Compound & Space group & Functional & Result \\
\hline
RbCuScSe3 & Cmcm & r2SCAN+rVV10 & reflectance (450 nm) 24 %; reflectance (550 nm) 17 %; reflectance (633 nm) 12 %; reflectance (650 nm) 12 % \\
La6CTe5 & C2/m & r2SCAN+rVV10 & interband ε2 (0.5 eV) 14; interband ε2 (0.75 eV) 15; interband ε2 (1 eV) 7.9; interband ε2 (1.25 eV) 3.6; interband ε2 (1.5 eV) 2.2; interband ε2 (2 eV) 3.6 \\
Rh4Sn3Te & Pm & r2SCAN meta-GGA & mean interband ε2 from 800 to 2500 nm 24 \\
Rb2Cr3As3 & Amm2 & r2SCAN meta-GGA & magnon bandwidth 428 meV \\